Computed values

ordered GaSe0.75S0.25 in No. 156, Zn replacing Ga (Zn_Ga) (site 2 of 4), substitution level 1/16 by PBE+D3(BJ) (remark: doubtful: the moment doesn't fit the electron count, so bands are partly filled on this k-mesh) -> net spin moment of the cell 0.555 μB, largest spin moment on one atom 0.027 μB
SnGeO4 in P-421m, V substituting for Sn, 12.5% V by DFT (PBEsol) -> net spin moment of the cell 1 μB, largest spin moment on one atom 0.945 μB
ordered In0.5GaAl0.5O3 in No. 146, neutral vacancy on the In sublattice (V_In), calculated in a cell of 40 atoms by DFT (PBE) -> net spin moment of the cell 2.999 μB, largest spin moment on one atom 0.418 μB
ordered W0.25Mo0.75SSe in No. 156, Sb replacing Mo (Sb_Mo) (site 1 of 3), substitution level 1/9 by PBE+D3(BJ) (remark: doubtful) -> net spin moment of the cell 0.099 μB, largest spin moment on one atom 0.031 μB
ordered Ge1.5Si1.5N4 in No. 174, Ga replacing Si (Ga_Si), substitution level 1/6 by DFT (PBEsol) (remark: doubtful: the moment doesn't fit the electron count, so bands are partly filled on this k-mesh) -> net spin moment of the cell 0.780 μB, largest spin moment on one atom 0.115 μB
Na5AuO2S in No. 123, Zn replacing Au (Zn_Au), substitution level 1/4 by DFT (PBE) (remark: doubtful: the moment doesn't fit the electron count, so bands are partly filled on this k-mesh) -> net spin moment of the cell 0.558 μB, largest spin moment on one atom 0.041 μB
GeS, P substituting for S in a sheet, 1 in 16 by DFT (PBEsol) (remark: doubtful) -> net spin moment of the cell 0.492 μB, largest spin moment on one atom 0.042 μB
In2GaP2Sb in P3m1, neutral P vacancy (next to 1 Ga and 3 In), 24-atom cell by DFT (PBEsol) (remark: doubtful: the moment doesn't fit the electron count, so bands are partly filled on this k-mesh) -> net spin moment of the cell 0.750 μB, largest spin moment on one atom 0.073 μB
BaInBO3F2 in No. 190, neutral vacancy on the Ba sublattice (V_Ba), calculated in a cell of 48 atoms by DFT (PBEsol) -> net spin moment of the cell 2 μB, largest spin moment on one atom 0.073 μB
ordered Sn0.75Ge0.25O2 in No. 47, N replacing O (N_O) (site 3 of 4), substitution level 1/16 by r2SCAN meta-GGA -> net spin moment of the cell 1 μB, largest spin moment on one atom 0.623 μB
MnZnO3 in No. 155, La replacing Mn (La_Mn), substitution level 1/8 by r2SCAN meta-GGA -> net spin moment of the cell 4 μB, largest spin moment on one atom 2.406 μB
cobalt aluminide (CoAl) in No. 166, Ru replacing Co (Ru_Co), substitution level 1/16 by optB88-vdW (remark: doubtful) -> net spin moment of the cell 5.929 μB
hexagonal cadmium sulfide, P replacing S (P_S), substitution level 1/18 by DFT (PBEsol) (remark: doubtful) -> net spin moment of the cell 0.391 μB, largest spin moment on one atom 0.070 μB
alpha-Na2MgPb, neutral vacancy on the Pb sublattice (V_Pb), calculated in a cell of 32 atoms by DFT (PBE) (remark: doubtful: the moment doesn't fit the electron count, so bands are partly filled on this k-mesh) -> net spin moment of the cell 0.783 μB, largest spin moment on one atom 0.008 μB
tetragonal hafnium oxide, Ta replacing Hf (Ta_Hf), substitution level 1/8 by RPBE -> net spin moment of the cell 1 μB, largest spin moment on one atom 0.703 μB
tin diselenide (SnSe2) in No. 122, As replacing Se (As_Se), substitution level 1/20 by DFT (PBEsol) -> net spin moment of the cell 1 μB, largest spin moment on one atom 0.797 μB
silica (SiO2) in No. 5, N replacing O (N_O) (site 4 of 5), substitution level 1/16 by PBE+D3(BJ) -> net spin moment of the cell 1 μB, largest spin moment on one atom 0.513 μB
molybdenite (molybdenum disulfide) in No. 194, neutral vacancy on the Mo sublattice (V_Mo), biaxially strained by +1% in the (0001) plane, cell of 24 atoms by DFT-LDA (remark: doubtful: the moment doesn't fit the electron count, so bands are partly filled on this k-mesh) -> net spin moment of the cell 1.792 μB, largest spin moment on one atom 0.247 μB
boron phosphide (BP) in No. 187, neutral B-on-P antisite defect (B_P) (site 2 of 2), calculated in a cell of 36 atoms by rev-vdW-DF2 (remark: doubtful) -> net spin moment of the cell 0.146 μB, largest spin moment on one atom 0.020 μB
hafnium disulfide (HfS2), neutral vacancy on the S sublattice (V_S) in a sheet, calculated in a cell of 36 atoms by DFT (PBE) (remark: doubtful) -> net spin moment of the cell 0.490 μB, largest spin moment on one atom 0.032 μB
ordered LiTa0.5Nb0.5O3 in No. 146, Hf replacing Ta (Hf_Ta), substitution level 1/4 by DFT-LDA -> net spin moment of the cell 0.999 μB, largest spin moment on one atom 0.116 μB
MoSeTe in No. 187, Bi replacing Te (Bi_Te), substitution level 1/8 by r2SCAN+rVV10 (remark: doubtful: the moment doesn't fit the electron count, so bands are partly filled on this k-mesh) -> net spin moment of the cell 0.750 μB, largest spin moment on one atom 0.100 μB
ordered In0.25Ga0.75Te0.25Se0.75 in No. 156, Sb replacing Se (Sb_Se) (site 3 of 3), substitution level 1/12 by DFT-LDA (remark: doubtful) -> net spin moment of the cell 0.000 μB, largest spin moment on one atom 0.000 μB
B1 sodium hydride, Sn replacing Na (Sn_Na), substitution level 1/16 by optB88-vdW -> net spin moment of the cell 0.999 μB, largest spin moment on one atom 0.224 μB